DFT results

[r2SCAN+rVV10] NO adsorbed on dried amorphous SiO2, with strained, exposed Si and 1.4 free OH per nm², coverage 0.69 per nm², intact (remark: one small patch, and a learned potential made the glass; the surface is metastable, as it has a lower form): shortest hydrogen bond (O-H···N, from the surface's H to the acceptor) = 2.25 Å, largest change in N-O bond length on adsorption = -0.001 Å
[LDA] wurtzite GaN doped with O (6.25% of anion sites), charge-compensated by cation vacancies (2.08% of cation sites), no external stress, supercell composition Ga47N45O3, one polar domain (remark: not checked against measurements): elastic constant C11 = 348 GPa, elastic constant C12 = 132 GPa, elastic constant C13 = 97 GPa, elastic constant C33 = 384 GPa, elastic constant C44 = 91 GPa
[LAK on r2SCAN geometries] amorphous indium gallium zinc oxide with an atomic ratio of In:Ga:Zn = 1:1:2, O atom (bonded to 2 Ga and 1 Zn at 1.84 to 2.15 Å), defect-free, melt-quenched sample 3 (remark: such values missed their lab check; a learned potential made the glass): quadrupole coupling C_Q of ¹⁷O = 4.53 MHz
[scalar-relativistic ωB97M-V] isolated neutral Ru–Lu atom pair, lowest potential curve found, separated-atom asymptote set to zero (remark: not checked against measurements): interaction energy (0.8 Å apart) = 597.1 eV, interaction energy (0.9 Å apart) = 348.6 eV, interaction energy (1 Å apart) = 205.5 eV, interaction energy (1.1 Å apart) = 122.2 eV, interaction energy (1.2 Å apart) = 72.66 eV, interaction energy (1.3 Å apart) = 42.46 eV
[r2SCAN+rVV10] Sc-doped wurtzite AlN (33.3% of cations replaced), dopants in full columns along [0001], fully relaxed Al32Sc16N48 supercell: static permittivity perpendicular to c (at fixed strain) = 9.47, static permittivity along c (at fixed strain) = 12.58
[r2SCAN-D4//ωB97X-D3(BJ)] the gas-phase dissociation InF(OH) → In(OH) + F (remark: not checked against measurements): bond dissociation energy at 0 K = 3.06 eV
[harmonic transition-state theory on r2SCAN+rVV10//rev-vdW-DF2] reaction CoCl* + H* → Co* + HCl* on Co(0001) (remark: the same calculation in rev-vdW-DF2 missed its lab check on barriers; probably too high; no saddle, and the path may rise further): log10 of the forward rate constant in s⁻¹ (200 °C, per site at unit coverages) = -7.0, log10 of the forward rate constant in s⁻¹ (300 °C, per site at unit coverages) = -3.1, log10 of the forward rate constant in s⁻¹ (400 °C, per site at unit coverages) = -0.4, log10 of the backward rate constant in s⁻¹ (300 °C, per site at unit coverages) = 12.4
[PBEsol] B2 CaPd, structure optimized with r2SCAN: product ρλ of resistivity and mean free path (constant mean free path) = 16.6 ×10⁻¹⁶ Ω m²
[RPBE ΔSCF on r2SCAN+rVV10 geometries] bare RuAl(110) surface, C atom (in C8H12Pt; bonded to 3 H and C) of reacted Pt(MeCp)Me3 (split into C8H12Pt (on Al and Ru), CH3 (on Al and Ru) and H (on Ru)), areal coverage of 1.00 per square nanometer (remark: not checked against measurements; other products may be lower): core-level C 1s binding-energy shift (relative to C bonded to 3 H and C in gaseous Pt(MeCp)Me3, after adding the adsorbate-free surface's work function) = -1.63 eV
[r2SCAN+rVV10] hydrogenated amorphous silicon carbide (SiC:H) with 42% H (modelled as Si40C44H60), one NH3 molecule, at one cell's bottleneck, in a ring of 9 Si and 9 C atoms, centred 1.63 Å from the nearest atom of the undisturbed glass, closest contact H to H 1.81 Å, at the transition state (remark: the glass is a bond-switching model): harmonic wavenumber of the guest with the glass held still (highest mode) = 3560 cm-1, harmonic wavenumber of the guest with the glass held still (2nd highest mode) = 3500 cm-1, harmonic wavenumber of the guest with the glass held still (3rd highest mode) = 3400 cm-1, harmonic wavenumber of the guest with the glass held still (4th highest mode) = 1640 cm-1, harmonic wavenumber of the guest with the glass held still (5th highest mode) = 1610 cm-1, harmonic wavenumber of the guest with the glass held still (6th highest mode) = 1290 cm-1
[r2SCAN] amorphous InGaZnO4, O atom (bonded to 1 In, 1 Ga and 2 Zn; 3.22 Å from the defect) at an O vacancy (charge +2; the missing O was bonded to 1 In, 1 Ga and 1 Zn; nearest metals In at 2.1 Å, Zn at 2.2 Å, Ga at 2.4 Å, Zn at 2.9 Å and Zn at 3.0 Å) (remark: such values missed their lab check; a learned potential made the glass): quadrupole coupling C_Q of ¹⁷O = 2.68 MHz, field-gradient asymmetry η = 0.35
[harmonic transition-state theory on rev-vdW-DF2] Al(CH3)F* dissociation to Al(CH3)* + F* on the (110) face of the γ phase of TiAl, Al-terminated (remark: this method missed its lab check on barriers): log10 of the forward rate constant in s⁻¹ (200 °C) = 8.5, log10 of the forward rate constant in s⁻¹ (300 °C) = 9.3, log10 of the forward rate constant in s⁻¹ (400 °C) = 9.9, log10 of the backward rate constant in s⁻¹ (300 °C, per site at unit coverages) = 11.5